{"formula": "Ta3Al3B", "sg": "Fd-3m", "xc": "r2SCAN", "Ta 5d electron count per atom (filled states)": 4.0, "centroid of the occupied Ta 5d PDOS (E_F = 0) [eV]": -2.60, "Al 3p electron count per atom (filled states)": 2.3, "centroid of the occupied Al 3p PDOS (E_F = 0) [eV]": -4.10, "B 2p electron count per atom (filled states)": 2.6, "centroid of the occupied B 2p PDOS (E_F = 0) [eV]": -3.40}
{"formula": "LiYb(CO₃)₂", "sg": "C2/c", "xc": "r2SCAN", "O 2p electron count per atom (filled states)": 4.8, "O 2p-band center vs. VBM (occupied states) [eV]": -3.22}
{"formula": "La₂Ni₁₆In", "sg": "R3m", "xc": "r2SCAN", "La 5d electron count per atom (filled states)": 2.5, "centroid of the occupied La 5d PDOS (E_F = 0) [eV]": -2.88, "La 4f electron count per atom (filled states)": 0.3, "centroid of the occupied La 4f PDOS (E_F = 0) [eV]": -1.84, "Ni 3d electron count per atom (filled states)": 8.8, "centroid of the occupied Ni 3d PDOS (E_F = 0) [eV]": -1.95}
{"formula": "Gd2Pt4ZnSi3", "sg": "P-4m2", "xc": "r2SCAN", "Gd 5d electron count per atom (filled states)": 2.2, "centroid of the occupied Gd 5d PDOS (E_F = 0) [eV]": -2.95, "Gd 4f electron count per atom (filled states)": 7.1, "centroid of the occupied Gd 4f PDOS (E_F = 0) [eV]": -5.49, "Pt 5d electron count per atom (filled states)": 9.0, "centroid of the occupied Pt 5d PDOS (E_F = 0) [eV]": -4.23}
{"formula": "TiPdCuAl", "sg": "F-43m", "xc": "r2SCAN", "Ti 3d electron count per atom (filled states)": 2.9, "centroid of the occupied Ti 3d PDOS (E_F = 0) [eV]": -2.09, "Pd 4d electron count per atom (filled states)": 9.2, "centroid of the occupied Pd 4d PDOS (E_F = 0) [eV]": -4.11, "Cu 3d electron count per atom (filled states)": 9.7, "centroid of the occupied Cu 3d PDOS (E_F = 0) [eV]": -3.42}
{"formula": "Cr₃Sb(PO₄)₆", "sg": "P1", "xc": "r2SCAN+U", "P 3p electron count per atom (filled states)": 1.0, "P 3p-band center vs. VBM (occupied states) [eV]": -5.57, "O 2p electron count per atom (filled states)": 5.0, "O 2p-band center vs. VBM (occupied states) [eV]": -3.34}
{"formula": "Pd₃AuSn", "sg": "C2/c", "xc": "r2SCAN", "Sn 5p electron count per atom (filled states)": 2.6, "centroid of the occupied Sn 5p PDOS (E_F = 0) [eV]": -4.21}
{"formula": "Y₃Zn₉Sn₂", "sg": "Immm", "xc": "r2SCAN", "Sn 5p electron count per atom (filled states)": 3.7, "centroid of the occupied Sn 5p PDOS (E_F = 0) [eV]": -3.18}
{"formula": "Sc₅NiTe₂", "sg": "Pbam", "xc": "r2SCAN", "Sc 3d electron count per atom (filled states)": 2.0, "centroid of the occupied Sc 3d PDOS (E_F = 0) [eV]": -1.77, "Ni 3d electron count per atom (filled states)": 8.8, "centroid of the occupied Ni 3d PDOS (E_F = 0) [eV]": -2.61, "Te 5s electron count per atom (filled states)": 1.7, "centroid of the occupied Te 5s PDOS (E_F = 0) [eV]": -13.08}
{"formula": "SnSeS", "sg": "P63mc", "xc": "r2SCAN+rVV10", "Sn 5s electron count per atom (filled states)": 1.2, "Sn 5s-band center vs. VBM (occupied states) [eV]": -7.52, "Sn 5p electron count per atom (filled states)": 2.0, "Se 4p electron count per atom (filled states)": 4.4, "Se 4p-band center vs. VBM (occupied states) [eV]": -1.83, "S 3p electron count per atom (filled states)": 4.5}
{"formula": "SrPd₄CuSb₂", "sg": "R-3m", "xc": "r2SCAN", "Sb 5p electron count per atom (filled states)": 3.6, "centroid of the occupied Sb 5p PDOS (E_F = 0) [eV]": -3.72}
{"formula": "Cs₂RbAgBr₅", "sg": "Cmc2₁", "xc": "r2SCAN+rVV10", "Cs 5p electron count per atom (filled states)": 6.0, "centroid of the occupied Cs 5p PDOS (E_F = 0) [eV]": -7.04, "Rb 4p electron count per atom (filled states)": 6.0, "centroid of the occupied Rb 4p PDOS (E_F = 0) [eV]": -9.78, "Ag 4d electron count per atom (filled states)": 9.6, "centroid of the occupied Ag 4d PDOS (E_F = 0) [eV]": -3.53}